Computed values

formula, system, method, remark, result
amorphous InGaZnO4 (cooled at 3 K/ps), O atom (of those within 4 Å) whose 1s level changes most at an O vacancy (charge +2), HSE06 on r2SCAN geometries, such values missed their lab check; a learned potential made the glass; some sites aren't minima in HSE06; some sites include a lasting rearrangement of the glass, "¹⁷O NQCC magnitude abs(C_Q), averaged over the 3 sites where it is bonded to 3 In 5.91 MHz; site-averaged ¹⁷O quadrupolar coupling magnitude abs(C_Q) over 4 sites bonded to 1 In, 1 Ga and 1 Zn 4.50 MHz; site-averaged ¹⁷O quadrupolar coupling magnitude abs(C_Q) over 4 sites bonded to 1 In, 1 Ga and 2 Zn 2.75 MHz"
amorphous indium gallium zinc oxide with an atomic ratio of In:Ga:Zn = 4:2:3, O atom (of those within 4 Å) whose 1s level changes most at an O vacancy (charge +2), HSE06 on r2SCAN geometries, such values missed their lab check; a learned potential made the glass; some sites aren't minima in HSE06; some sites include a lasting rearrangement of the glass, "mean absolute nuclear quadrupole coupling constant C_Q of oxygen-17 across 24 sites 3.59 MHz; minimum magnitude of the ¹⁷O quadrupolar coupling constant C_Q over 24 sites 1.43 MHz; maximum magnitude of the ¹⁷O quadrupolar coupling constant C_Q over 24 sites 6.10 MHz; 1σ variation over 24 sites in the unsigned ¹⁷O NMR quadrupolar coupling C_Q 1.46 MHz; site-averaged ¹⁷O quadrupolar coupling magnitude abs(C_Q) over 5 sites bonded to 2 In, 1 Ga and 1 Zn 2.32 MHz; ¹⁷O NQCC magnitude abs(C_Q), averaged over the 3 sites where it is bonded to 3 In 5.53 MHz"